{"compound": "bare TiN(100)", "system": "reaction Mn(iPr-amd)2 → Mn(iPr-amd)* + iPr-amd* (Mn(iPr-amd)2 = bis(N,N'-diisopropylacetamidinato)manganese) at a full inhibitor layer of aniline (bound by aniline → C6H6N* + ½ H2; 4.5 per nm²), 1.78 nm² cell", "method": "rev-vdW-DF2//r2SCAN+rVV10", "remark": "not checked against measurements; a structure isn't fully relaxed; a surface atom is drawn up, over an unknown barrier; from a constrained structure, not a true saddle", "apparent barrier (transition state vs. separated reactants) [eV]": 7.02, "activation barrier relative to the adsorbed state [eV]": 7.65, "ΔE‡ shift of the TS level by the inhibitor (inhibited − uninhibited, best site on each) [eV]": 8.21}